Computed values

Formula  Space group  Theory  Remark  Wavenumber of the lowest-lying optical phonon at the Brillouin zone centre (negative if imaginary) [cm⁻¹]
magnesium scandium carbide (MgSc2C2)  P-6m2  MACE-MPA-0 (machine-learned potential)  -  -39.50
palladium cobalt silicide (PdCoSi4)  P4/mmm  SevenNet-l3i5 (machine-learned potential)  doubtful: it relaxed to a cell whose proportions differ from the given one's by over 8%  109.7
Sb3Al3P5As  Pmm2  MACE-MPA-0 (machine-learned potential)  -  26.03
cesium sodium cadmium arsenide (CsNaCd8As6)  Pmmm  MACE-MPA-0 (machine-learned potential)  -  -73.68